DFT results

Task: estimate the PBE0-D3(BJ) result for the gas-phase reaction ZnMe2 + H2S → ZnMe(SH) + CH4.
Answer: magnitude of the transition state's imaginary frequency 1158 cm-1, S-H distance in the transition state (breaking bond) 1.629 Å, Zn-C distance in the transition state (breaking bond) 2.098 Å, C-H distance in the transition state (forming bond) 1.531 Å and Zn-S distance in the transition state (forming bond) 2.515 Å

Task: estimate the DFT (r2SCAN) result for oxygen-deficient wurtzite Zn0.67Mg0.33O (4.17% of O sites vacant, no charge compensation) (stress-free, one quasi-random Zn32Mg16O46 cell) (remark: the same calculation in HSE06 missed its lab check).
Answer: calculated band gap (counting any defect levels) 2.4 eV

Q: What does HSE06 on r²SCAN+rVV10 geometries give for tetragonal (P42/nmc) ZrO2 co-doped with Ga on 3.12% and Sc on 3.12% of the cation sites, with compensating vacancies on 1.56% of the O sites (stress-free, one quasi-random Zr30GaScO63 cell) (remark: the same calculation in r2SCAN+rVV10 missed its lab check)?
A: The energy relative to the polar Pca21 phase is 8.7 meV per formula unit.

Q: What does DFT (r2SCAN) give for a Zn atom (bonded to 4 O at 1.90 to 2.07 Å) in a-In–Ga–Zn–O with cation ratio In:Ga:Zn = 1:3:6 (defect-free, quenched sample 4) (remark: such values missed their lab check; a learned potential made the glass; the sign means little, as η is near 1)?
A: The quadrupole coupling C_Q of ⁶⁷Zn is 21.1 MHz and the field-gradient asymmetry η is 0.94.